Simulation summary

Rb₂(OH)Br (P2₁/m) was studied in r2SCAN+rVV10, where its mass density equals 3.49 g cm⁻³, its energy relative to competing phases equals 9 meV per atom and its cohesive energy of the solid equals 3.32 eV atom⁻¹.

Cs₂BiNpO₆ (Fm-3m) was studied in DFT-HSE06, where its calculated band gap equals 2.55 eV.

Mn₅Fe₄Si₃ (P-3m1) was studied in DFT-r2SCAN, where its mass density equals 7.15 g cm⁻³, its energy relative to competing phases equals 47 meV per atom, its cohesive energy of the solid equals 4.28 eV atom⁻¹ and its density of states at the Fermi level equals 0.40 per eV per atom.

Within r2SCAN+rVV10, RbTlO (C2/m) is found to have an average volume per atom of 24.8 Å3/atom.

TiMnFeSi (F-43m) was studied in DFT-r2SCAN, where its largest atomic magnetic moment equals 0.83 μB, its magnetization equals 0.25 T, its Fermi-level spin polarization magnitude equals 98 % and its FM stabilisation energy against the most favourable competing order equals 32 meV per magnetic atom.

Sr₄Ag₂C₆Se₅ (P321) was studied in r2SCAN+rVV10, under hydrostatic pressure, where its hydrostatic bulk modulus equals 55 GPa.

Within DFT-r2SCAN, Li₂MgPt₃O₈ (R-3m) is found to have a net magnetization of 0.00 μB/atom.

Within r2SCAN+rVV10, MgVO₃ (P-1) is found to have a mass density of 4.14 g cm⁻³, an energy relative to competing phases of 13 meV per atom and a cohesive energy of the solid of 5.90 eV atom⁻¹.

Within DFT-PBE, antifluorite dirubidium selenide (Fm-3m) is found to have a net magnetization of 0.00 μB/atom.

Within r2SCAN+rVV10, ZrTe2Cl5 (P-1) is found to have a heat of formation of -1.47 eV atom⁻¹.

Within r2SCAN+rVV10, Gd₂MoO₆ (Ccce) is found to have an average volume per atom of 13.2 Å3/atom.

Within DFT-r2SCAN, KRh₄As₃ (P4/mmm) is found to have a heat of formation of -0.59 eV atom⁻¹.

Within DFT-HSE06, Li₅CuO₃ (C2/m) is found to have a calculated minimum direct energy gap of 3.42 eV.

Cr₃CN (Cmcm) was studied in DFT-r2SCAN (remark: the magnetic order is undecided), where its largest atomic magnetic moment equals 2.34 μB, its magnetization equals 0.70 T and its Fermi-level spin polarization magnitude equals 45 %.

Si₄H₁₁Cl₃ (P1) was studied in r2SCAN+D4, where its heat of formation equals -0.19 eV atom⁻¹.

CaAuZn₂Al₄ (P4/mmm) was studied in DFT-r2SCAN, where its heat of formation equals -0.37 eV atom⁻¹.